DFT-PBEsol predicts that Au₂In₂Sb (gold indium antimonide) (P3̄m1) (under biaxial strain of +1% in the (0001) plane) has a volume of 23.6 Å³/atom.
DFT-PBEsol predicts that C1 N3 Ti2 V2 (Cmmm) (+2.4% strain applied along the [001] axis) has a volume of 9.2 Å³/atom.
MACE-MPA-0 (machine-learned potential) predicts that Ti3RuCoCu (P4mm) has a volume of 14.1 Å³/atom.
PBEsol+D3(BJ) predicts that CsCl-type NpTe has a volume of 23.6 Å³/atom.